Simulation summary

Formula & Space group & Functional & Result \\
\hline
Sr3As2O6 & R-3 & HSE & calculated least direct gap 4.82 eV; calculated band gap with spin-orbit coupling 4.70 eV \\
NaSb(PO4)2 & C2/m & HSE & calculated least direct gap 4.77 eV \\
BeSnN2 & P3m1 & HSE & calculated least direct gap 4.16 eV; calculated band gap with spin-orbit coupling 3.66 eV \\
Ca3CrN3 & Cmcm & HSE & calculated least direct gap 1.71 eV \\